Simulation summary

## ruthenium monoaluminide [Pm-3m, #221], atomic carbon adsorbed on the (110) surface, unreconstructed, with the step along [1-11], on the vicinal (5 4 -1) surface with terraces 10.9 Å wide, one C per 10.3 Å of step, with C at the step, bonded to 1 Ru of the step's edge, 1 Ru of the terrace, 1 Ru of the step's foot and 1 Al of the step's foot
RPBE on rescaled PBEsol geometries results
remark: not checked against measurements
relative energy ΔE with respect to the most favorable terrace site: -0.57 eV

## cobalt metal [Fm-3m, #225], atomic nitrogen adsorbed on the (111) surface, unreconstructed, with the B step (close-packed, with a triangular microfacet), on the vicinal (332) surface with terraces 11.3 Å wide, one N per 7.3 Å of step, with N at the step, bonded to 1 Co of the terrace, 1 Co of the step's edge and 2 Co of the step's foot
RPBE on rescaled PBEsol geometries results
remark: not checked against measurements
relative energy ΔE with respect to the most favorable terrace site: 0.00 eV